TASK gives a V_O carrying 2 extra F atoms near the amorphous Al2O3/orthorhombic Hf0.5Zr0.5O2(100) interface (0.7 angstroms inside the Al2O3 (amorphous) from interface 1) (remark: one site in one model; shallow levels aren't counted) a stable charge state with the Fermi level at the VBM of orthorhombic Hf0.5Zr0.5O2 of 2 e and a stable charge q for EF at the CBM of orthorhombic Hf0.5Zr0.5O2 of 0.00 e.
HISS gives V_O + F near the interface of o-Hf0.5Zr0.5O2(100) on amorphous SiO2 (in orthorhombic Hf0.5Zr0.5O2, 1.8 Å from interface 1) (remark: one site in one model; shallow levels aren't counted) a stable charge state with the Fermi level at the VBM of orthorhombic Hf0.5Zr0.5O2 of 1 e and a stable charge q for EF at the CBM of orthorhombic Hf0.5Zr0.5O2 of 0.00 e.